First-principles data

r2SCAN meta-GGA gives hexagonal Mg2Cu3Ge in P6_3/mmc, No. 194 a net moment of 0.0 μB per atom. r2SCAN meta-GGA gives Nd2RhGe3 in Pmm2 a mean energy of a set of vacancies of 1.24 eV.